Computed values

Y$_{2}$Zn$_{2}$Se$_{5}$ (No. 20) | r2SCAN+rVV10 | E$_{form}$ -1.48 eV atom⁻¹
Mn4Fe3Sb3 (I4/mmm) | r2SCAN+rVV10 | E$_{form}$ 0.02 eV atom⁻¹
Fe2ZrS7 (Amm2) | r2SCAN+rVV10 | E$_{form}$ -0.69 eV atom⁻¹
Ti$_{2}$NiGe$_{2}$ (No. 26) | DFT-r2SCAN | E$_{form}$ -0.65 eV atom⁻¹
SrAuInO$_{4}$ (No. 52) | DFT-r2SCAN | E$_{form}$ -1.69 eV atom⁻¹
CrZrSe$_{3}$F (No. 164) | r2SCAN+rVV10 | E$_{form}$ -1.68 eV atom⁻¹
GaTiN (No. 64) | DFT-r2SCAN | E$_{form}$ -1.24 eV atom⁻¹
Ir2MoO7 (P21) | r2SCAN+rVV10 | E$_{form}$ -1.40 eV atom⁻¹
La$_{2}$MgSnTe$_{6}$ (No. 6) | r2SCAN+rVV10 | E$_{form}$ -1.23 eV atom⁻¹
Ba$_{2}$CuO$_{2}$(BO$_{3}$) (No. 12) | DFT-r2SCAN | E$_{form}$ -2.38 eV atom⁻¹
CsMnIrH$_{6}$ (No. 182) | DFT-r2SCAN | E$_{form}$ -0.31 eV atom⁻¹
NbPdS$_{3}$ (No. 12) | r2SCAN+rVV10 | E$_{form}$ -0.82 eV atom⁻¹
Zr5Co5Bi3 (R3m) | DFT-r2SCAN | E$_{form}$ -0.17 eV atom⁻¹
Al2Mo2O7 (P-1) | DFT-r2SCAN | E$_{form}$ -2.58 eV atom⁻¹
Ba$_{3}$V$_{2}$O$_{8}$ (No. 166) | DFT-r2SCAN | E$_{form}$ -3.15 eV atom⁻¹
FeTiO$_{3}$ (No. 2) | r2SCAN+U | E$_{form}$ -2.59 eV atom⁻¹; vs experiment: FeTiO3 (R-3): formation enthalpy = -1235.5 kJ/mol (298 K)